Calculated properties

Formula & Symmetry & Theory & Result \\
\hline
GdGeSbO₆ & P312, #149 & r²SCAN & average Bader volume per Gd atom 15.0 Å³; average Bader volume per Ge atom 6.1 Å³; average Bader volume per Sb atom 8.8 Å³; average Bader volume per O atom 13.7 Å³ \\
rhombohedral KNbO₃ & R3m, #160 & r²SCAN & average Bader volume per K atom 15.8 Å³; average Bader volume per Nb atom 9.2 Å³; average Bader volume per O atom 13.4 Å³ \\
C₃₆H₃₄O₄ & P1̄, #2 & r²SCAN+rVV10 & average Bader volume per C atom 9.6 Å³; average Bader volume per H atom 6.6 Å³; average Bader volume per O atom 15.9 Å³ \\
Sr(OH)I·4H₂O & P1̄, #2 & r²SCAN+rVV10 & average Bader volume per Sr atom 16.7 Å³; average Bader volume per O atom 16.5 Å³; average Bader volume per H atom 2.2 Å³; average Bader volume per I atom 51.6 Å³ \\
Sr2Mg2As3 & C2/m & r²SCAN+rVV10 & average Bader volume per Sr atom 19.9 Å³; average Bader volume per Mg atom 7.0 Å³; average Bader volume per As atom 42.1 Å³ \\
K2NaPaSe4 & P2/m & r²SCAN+rVV10 & average Bader volume per K atom 21.7 Å³; average Bader volume per Na atom 9.5 Å³; average Bader volume per Pa atom 20.4 Å³; average Bader volume per Se atom 40.0 Å³ \\
Pd₂RuTe₆ & Pnnm, #58 & r²SCAN+rVV10 & average Bader volume per Pd atom 18.7 Å³; average Bader volume per Ru atom 17.6 Å³; average Bader volume per Te atom 27.3 Å³ \\
Fr₂NaPuI₆ & Fm3̄m, #225 & r²SCAN+U & average Bader volume per Fr atom 50.8 Å³; average Bader volume per Na atom 9.8 Å³; average Bader volume per Pu atom 22.5 Å³; average Bader volume per I atom 56.6 Å³ \\
Ag₄GaAl₂ & P3m1, #156 & r²SCAN & average Bader volume per Ag atom 18.8 Å³; average Bader volume per Ga atom 16.0 Å³; average Bader volume per Al atom 12.8 Å³ \\
CsHg₂InCl₈ & P1̄, #2 & r²SCAN+rVV10 & average Bader volume per Cs atom 38.8 Å³; average Bader volume per Hg atom 24.2 Å³; average Bader volume per In atom 13.7 Å³; average Bader volume per Cl atom 30.4 Å³ \\
ScAu₈Zn₄ & I4/mmm, #139 & r²SCAN & average Bader volume per Sc atom 11.9 Å³; average Bader volume per Au atom 21.0 Å³; average Bader volume per Zn atom 11.0 Å³ \\
Cs2NiBr5 & I4mm & r²SCAN+U+rVV10 & average Bader volume per Cs atom 37.1 Å³; average Bader volume per Ni atom 12.1 Å³; average Bader volume per Br atom 36.6 Å³ \\
BaIrCu₂ & R3m, #160 & r²SCAN & average Bader volume per Ba atom 28.8 Å³; average Bader volume per Ir atom 25.7 Å³; average Bader volume per Cu atom 16.6 Å³ \\
LiInMo₂O₈ & P2₁/c, #14 & r²SCAN & average Bader volume per Li atom 3.4 Å³; average Bader volume per In atom 11.4 Å³; average Bader volume per Mo atom 11.0 Å³; average Bader volume per O atom 17.3 Å³ \\
Ti₂Ga₃ & P4/m, #83 & r²SCAN & average Bader volume per Ti atom 11.7 Å³; average Bader volume per Ga atom 18.0 Å³ \\
Pb(SCN)Cl & Pnma, #62 & r²SCAN & average Bader volume per Pb atom 23.0 Å³; average Bader volume per C atom 10.9 Å³; average Bader volume per N atom 18.3 Å³; average Bader volume per S atom 25.2 Å³; average Bader volume per Cl atom 28.1 Å³ \\